{"formula": "CaBeB2O5", "sg": "C2, #5", "xc": "r²SCAN", "optical dielectric constant": 2.84, "lowest optical phonon frequency at Γ [cm^-1]": 157, "highest zone-centre phonon wavenumber with the longitudinal-optical (LO) correction [cm^-1]": 1556}
{"formula": "Na2LiAgAu2Se3", "sg": "C2/m, #12", "xc": "r²SCANh", "optical dielectric constant": 4.85, "lowest optical phonon frequency at Γ [cm^-1]": -5, "highest zone-centre phonon wavenumber with the longitudinal-optical (LO) correction [cm^-1]": 292}
{"formula": "V7SbO20", "sg": "P1, #1", "xc": "r²SCAN", "optical dielectric constant": 5.58}
{"formula": "Hf2O(SO4)3", "sg": "R-3c, #167", "xc": "r²SCAN", "optical dielectric constant": 2.90, "lowest optical phonon frequency at Γ [cm^-1]": 61, "highest zone-centre phonon wavenumber with the longitudinal-optical (LO) correction [cm^-1]": 1249}